Computed values

crystal	symmetry	case	theory	remark	result
tetragonal Sn₂Ni₂La	#129	crystal structure from r2SCAN	HSE06 + Boltzmann transport with a constant mean free path	the same calculation in r2SCAN missed its lab check	295 K ordinary Hall coeff. (low field, B along a, − for electrons, + for holes) 1.87 ×10⁻¹⁰ m³/C; low-field ordinary Hall coefficient RH at 295 K for B ∥ c -0.545 ×10⁻¹⁰ m³/C; ordinary Hall effect (OHE) coefficient averaged over orientations at 295 K (weak field, negative for electrons) 1.07 ×10⁻¹⁰ m³/C
AlMe2(OiPr) adsorbed on Ru(0001), with a full layer of H in fcc hollows	-	adsorbed without dissociation, 0.99/nm²	vdW-DF2	not checked against measurements; counts from the monomer, though the vapour can be largely dimers; at best metastable, as a reacted form is lower in r2SCAN+rVV10	adsorption energy (negative if bound) -0.59 eV
Al-doped anatase TiO₂ with 2 Al substituting for Ti and 1 oxygen vacancy per 16 formula units	-	lowest in energy of the arrangements tried, relaxed to σij = 0, P2/m space group	r2SCAN+rVV10	not checked against measurements; its symmetry isn't settled	effective co-ordination number of aluminum 5; maximum displacement of aluminum atoms from their ideal sites 0.33 Å; maximum displacement of oxygen atoms from their ideal sites 1.21 Å
α-SnO	P4/nmm	Y on Sn's site next to interstitial H, charge 0, C4v symmetry	PBEsol at r2SCAN's lattice	-	H–Y bond length at the defect 2.082 Å
the aqueous cleavage of the Ga-As bond of Ga(OH)2(H2O)-AsH2 (a cluster model of GaAs) by acid hydrolysis with H3O⁺	-	3 further explicit waters, etchant at 1 mol/L, hydrolysis	ωB97M-V/SMD//B3LYP-D4	this method missed its lab check; in ωB97M-V/SMD it lies below a neighboring minimum, so is no barrier from that side; includes the metal's uptake of water; the metal may hold too few waters	ΔG of TS2 vs. separated reactants (Ga–As cleavage, 25 °C) 8.1 kJ mol⁻¹
Os + S dissociation channel of the isolated OsS molecule	-	-	CCSD(T)//ωB97X-D3(BJ)	not checked against measurements; includes a large, rough spin-orbit shift	bond dissociation energy at 0 K 3.89 eV
slab model of the orthorhombic Pca21 ZrO₂ (010) surface (free-standing, 6 cation layers)	-	polar axis ∥ c, surface O-to-F exchange (2 F per O) at a coverage of 1 exchanged O per 27 Å² on each face	r2SCAN+rVV10	not checked against measurements	average bond length d_avg of surface O coordinated to 4 metal atoms 2.21 Å; average Bader charge of 4-fold coordinated surface O -1.36 e
one Sb atom on a substrate-free 1H-WSe₂ single layer with an isolated Se vacancy in the upper atomic plane of Se	-	at the site where it settles coming from above	r2SCAN+rVV10	-	QB(Sb) 0.01 e; Hirshfeld moment on Sb 0.13 Bohr magnetons; net spin magnetization 1 Bohr magnetons; shortest Sb-W distance 2.76 Å
interstitial H in amorphous In-Ga-Zn oxide (In:Ga:Zn = 2:1:2)	-	-	DD-PBE0	a learned potential made the glass; leaves out levels buried in the valence band	standard deviation over sites of the occupied Kohn-Sham level of H, charge -1 0.22 eV
the gas-phase dissociative ionization e⁻ + GeH2(thf) → GeH(thf)⁺ + H + 2 e⁻	-	thf: tetrahydrofuran	r2SCAN-D4//ωB97X-D3(BJ)	not checked against measurements	minimum energy thermochemically required for the reaction at 0 K 8.87 eV
4H-SiC(0001) slab with every top-layer silicon atom terminated by one hydrogen atom	-	reaction Si-H* + MoOCl4 → Si-MoOCl3* + HCl, 0.98 nm² surface unit cell, gas-phase pressure of 10 Pa	transition-state theory on optB88-vdW//r2SCAN+rVV10	r2SCAN+rVV10 missed its lab check on sticking probabilities; a lower path may exist; a spin crossing wasn't calculated; an electron probably moves on adsorption; on the hexagonally stacked one of this polytype's two terraces; with estimated vibrations	lg(k/s⁻¹) for the reaction starting from the adsorbed state, 250 °C -12.7
V_O near the Al₂O₃/GaN(0001) interface	-	interface 1 between GaN (Ga face, (0001)) and amorphous Al₂O₃, 3.1 Å into the Al₂O₃, 3 Al nearest neighbours	HSE06	one site in one model; shallow levels aren't counted; a lower structure may be missing	stable charge state q at EF = EV (GaN) 2 e; favored charge state under n-type-limit conditions, EF = EC of GaN 0.00 e
the gas-phase reaction CH3 → CH2 + H	-	-	RPBE//PBE0-D3(BJ)	-	ΔHr(T = 298 K) 446.4 kJ mol⁻¹
In-Ga-O in the amorphous phase (In:Ga at. ratio 3:1)	-	In atom (bonded to 6 O; 2.76 Å from the defect) at interstitial H (charge +1; as a hydroxyl; nearest metals In at 2.8 Å, Ga at 2.9 Å, In at 2.9 Å, In at 3.1 Å and In at 3.1 Å)	r2SCAN	such values missed their lab check, which had only other elements; a learned potential made the glass; includes a lasting rearrangement of the glass	¹¹⁵In C_Q -175 MHz; asymmetry parameter of the nuclear quadrupole interaction 0.63
bare Mo(110)	-	ordered monolayer of the carboxylic acid C19H38O2 (R-COOH → RCOO* + ½ H2, R = octadecyl), 3.58 molecules per nm², 1 per cell	optB88-vdW on rev-vdW-DF2 geometries	not checked against measurements; noisy by about 0.05 eV	φ (uncoated substrate) 4.85 eV
zincblende AlAs	#216	carbon in an interstitial position	DD-RSH-CAM	a lower state may be missing; this method missed its lab check on levels	zero-phonon line for hole capture in charge state -1 1.49 eV; reorganization energy for hole capture by the q = -1 defect 0.53 eV; mean phonon energy ħω for hole capture at q = -1 35 meV; classical energy barrier for hole capture by multiphonon emission at charge -1 0.44 eV; luminescence peak if a centre of charge -1 captures a hole radiatively 0.97 eV; PL FWHM (300 K, hole capture, initial charge -1) 0.42 eV